We ran HSE06@PBE on the (11-20) surface of trigonal ordered CdSe0.5Te0.5 in P3m1 (t_film = 8.9 Å) and found that its electron affinity is 3.80 eV.
We ran GGA-PBE on a neutral vacancy on the In sublattice (site 2 of 3) in tetragonal ordered PtIn1.5Ga0.5 in P-4m2 (24-atom supercell, referenced to the pure elements) and found that its E_f is 1.35 eV.